We ran r2SCAN on HSE06 geometries on a pair made of Ti replacing Al and Hf replacing Al in wurtzite AlN [P6$_{3}$mc] (charge -1, spin 3/2, about C1 symmetry, nucleus: N with 2 Al at 1.80 to 1.82 Å, 1 Hf at 2.02 Å and 1 Ti at 2.07 Å, 2.07 Å from the atom with the most spin) (remark: the ground state is unsure; in a test radical the isotropic part was over 25% off the all-electron value) and found that its ¹⁴N isotropic hyperfine coupling constant is 0.14 MHz and its ¹⁴N anisotropic hyperfine constant b (A∥ = a + 2b) is -0.83 MHz.
We ran DD-PBE0 on HSE06 geometries on Cr replacing B in BN [F-43m] (charge 0, spin 3/2, about C2v symmetry, nucleus: N with 3 B at 1.53 Å and 1 Cr at 1.82 Å, 1.82 Å from the atom with the most spin, mean of 2 alike) and found that its ¹⁴N isotropic hyperfine coupling constant is -3.67 MHz, its ¹⁴N anisotropic hyperfine constant b (A∥ = a + 2b) is -0.69 MHz, its ¹⁴N quadrupole coupling constant e²qQ/h is -1.11 MHz and its net spin within the atom's Voronoi cell is 0.006 electrons.
We ran PBEsol on HSE06 geometries on interstitial Au in wurtzite GaN [P63mc] (charge 0, spin 1/2, about C1 symmetry, nucleus: N with 4 Ga at 1.90 to 1.96 Å, 1.9 Å from the atom with the most spin) and found that its ¹⁴N isotropic hyperfine coupling constant is 27.5 MHz, its ¹⁴N anisotropic hyperfine constant b (A∥ = a + 2b) is 3.26 MHz, its ¹⁴N quadrupole coupling constant e²qQ/h is -1.15 MHz and its net spin within the atom's Voronoi cell is 0.071 electrons.
We ran r2SCAN on HSE06 geometries on a pair made of Ti replacing Si and C replacing Si in beta-Si$_{3}$N$_{4}$ (charge +1, spin 1/2, about C1 symmetry, nucleus: N with 2 Si at 1.72 Å, with the most spin) (remark: in a test radical the isotropic part was over 25% off the all-electron value) and found that its ¹⁴N isotropic hyperfine coupling constant is 46.8 MHz and its ¹⁴N anisotropic hyperfine constant b (A∥ = a + 2b) is 36.5 MHz.